Simulation summary

* KTlGe in No. 187: PBEsol+D3(BJ) volume 30.7 Å³/atom
* In2Te in No. 12: WC density of states within about 0.2 eV of the Fermi level 0.412 states/eV per atom
* anatase TiO2, +1.5% shear, axes [100] and [001]: rigid-ion Morse (force field) energy relative to the unstrained cell 0.595 meV/atom, shear stress 1.113 GPa
* TiW3 in Immm: SevenNet-l3i5 (machine-learned potential) formation energy -0.08 eV/atom
* W2Al in No. 164: BEEF-vdW (remark: without LO-TO splitting) highest zone-center phonon 305 cm-1
* H4GeNCl3 in R3, at 2 GPa: rVV10 volume 15.5 Å³/atom
* WNbC in No. 164: PET-MAD-S 1.6 (machine-learned potential) volume 13.2 Å³/atom
* Ca3PBr3 in No. 221: LDA static dielectric constant 11.3
* MgZrAuPd in No. 216: PBEsol+SOC lowest optical phonon at the zone centre (negative if imaginary) 67.23 cm⁻¹
* Au3In in I4/mmm: r²SCAN resistivity at 300 K 12.0 μΩ cm
* CsHS in No. 11: PBEsol (remark: without LO-TO splitting) highest zone-center phonon 2570 cm-1
* W2AlC in No. 194: TM volume 13.1 Å³/atom
* HfTiNbAu in P4mm: rSCAN density of states within about 0.2 eV of the Fermi level 0.990 states/eV per atom, mean Fermi velocity 3.738 10⁵ m/s
* HfSe2BrCl in No. 1: PET-OMAD-S+D3(BJ) (machine-learned potential) volume 24.0 Å³/atom
* NaAgAl2S4 in I-4, +1% biaxial strain in the (001) plane: PBEsol volume 21.6 Å³/atom
* Sn2Sb3As3 in No. 42: r2SCAN+SOC (remark: doubtful: the cell and its end members may not have kept one structure) energy of mixing from SnSb3 and SnAs3 in the Pmm2 structure -13.99 meV/atom